First-principles data

crystal  space group  case  theory  remark  result
Pb₅S₄Se  R3̄m  -0.8% uniaxial deformation along [11̄00]  PBE  -  lattice parameter c 52.55 Å; density 7.486 g/cm^3; average nearest-neighbor distance 3.008 Å; shortest Se–neighbor distance in the first coordination shell 3.082 Å; d_max from Se to its first coordination shell 3.085 Å; average transverse strain 0.247 %
příbramite (CuSbSe₂)  Pnma  biaxially strained by +3% in the (001) plane  GLLB-SC  -  me* 0.38 m_e
Hf3ZrO8  P-4m2  at 12 GPa  PBE  -  mh* (harmonic average over directions) 1.132 m_e
alpha-Fe₂O₃  R3̄c  biaxially strained by +4.5% in the (0001) plane  r²SCAN  doubtful  strain energy Es 46.12 meV/atom
MoZrN₂  R3̄m  +1.5% uniaxial deformation along [11̄00]  PBE  -  density of states within about 0.2 eV of the Fermi energy 0.562 states/eV per atom; mean magnitude of the group velocity on the Fermi surface 4.468 10⁵ m/s; strain energy Es 1.885 meV/atom; applied uniaxial stress (σ > 0 for tension) 3.463 GPa
V₂MnAs₂O₁₀  Fdd2  -  PBE+U  -  average volume per atom 12 Å^3/atom
NbTa₂K₃S₉  P4/mmm  -  r2SCAN+D3(BJ)-ATM  -  density of states within about 0.4 eV of the Fermi energy 0.276 states/eV per atom
CsPbI3  Pm-3m  at 2 GPa  HSE06  -  calculated energy gap 1.0 eV
Ru₃TaNb₂  P4/mmm  -  PBE  -  E_form -0.2 eV atom⁻¹
Ta₂ScYO₈  P2  biaxially strained by -0.8% in the (001) plane  PBE  -  mh* (harmonic average over directions) 2.974 m_e
Sb₄NI  P3m1  -  rev-vdW-DF2  -  average volume per atom 26 Å^3/atom
SiGe  Pnma  +1% uniaxial deformation along [010]  GFN1-xTB (tight binding)  -  strain energy Es 0.753 meV/atom; applied uniaxial stress (σ > 0 for tension) 1.076 GPa